According to rev-vdW-DF2, CH2OH adsorbed on Mo(110) precovered with 2.3 (Cp) per nm² (1.75 nm² cell) (remark: this method missed its lab check on clean surfaces; the clean surface's cell may differ in width) has a change in adsorption energy from the clean surface (positive if weaker) of 0.15 eV.